{"compound": "GaInO4Zn", "space_group": "R3m", "system": "Ag incorporated on the Ga sublattice (Ag_Ga), ordered approximant, zero net defect charge", "method": "PBEsol", "remark": "its small supercell probably lowers the symmetry", "Ag–O distance (5th nearest O atom) [Å]": 2.12, "spring constant along the line from silver to the 5th closest oxygen atom [eV/Å²]": 4.7}